DFT results

compound & space group & functional & result \\
\hline
FeV(BO3)2 & P2/c & r2SCAN+U & density 4.14 g/cm³; energy above competing phases 1 meV/atom \\
Ba2HfOS3 & C2/m & r2SCAN & density 5.47 g/cm³; energy above competing phases 0 meV/atom; cohesive energy 5.80 eV/atom \\
CsBiMoSe5 & P1 & r2SCAN & density 4.86 g/cm³; energy above competing phases 63 meV/atom; cohesive energy 3.34 eV/atom; states at Fermi level 0.09 per eV per atom \\
LuCuMn2O4 & P-3m1 & r2SCAN+U & density 6.18 g/cm³; energy above competing phases 70 meV/atom \\